Simulation summary

Formula	Symmetry	Theory	⟨V$_{Bader}$⟩(C) [Å3]	⟨V$_{Bader}$⟩(H) [Å3]	⟨V$_{Bader}$⟩(N) [Å3]
C$_{4}$H$_{12}$N$_{6}$	P2$_{1}$/c, No. 14	r2SCAN+rVV10	6.7	5.4	11.9